Calculated properties

At the DFT (r2SCAN) level, Ti substituting for Al at the Σ3 (111)[1-10] symmetric tilt grain boundary in CsCl-type IrAl (one solute atom per 0.62 nm²) (remark: not checked against measurements; the fracture surfaces are metastable) shows a Rice-Wang change in work of separation per solute atom, solute at its most stable site on either fracture surface (negative if embrittling) of 0.16 eV, a change in work of separation per unit area (solute at its most stable site on either fracture surface) of 0.04 J/m2 and a surface binding energy of the solute with respect to a substitutional site in bulk IrAl, most stable site on either fracture surface, negative for binding of -0.79 eV.